First-principles data

[r2SCAN meta-GGA] cubic perovskite BaRuO3 in #221: mean density of states in a window of roughly ±0.4 eV centred on E_F = 0.291 states/eV per atom, DOS spin polarization near E_F = -43.23 %, maximum local spin moment = 1.293 μB
[GGA-PBEsol] cubic HfCu in #221, (110)-oriented surface, 6.8 Å film: E_surf = 1.93 J/m2